compound	symmetry	system	method	result
D019 WIr3	-	-	optB88-vdW	density of states N(E) averaged over approximately EF ± 0.4 eV 0.564 states/eV per atom
MgCrPd6	Pmmm	Cu substituting for Cr, 1 in 4	r2SCAN+rVV10	density of states N(E) averaged over approximately EF ± 0.4 eV 0.910 states/eV per atom; spin polarization near the Fermi level 7.44 %; net spin magnetic moment per cell 3.324 μB; largest atomic spin magnetic moment 3.486 μB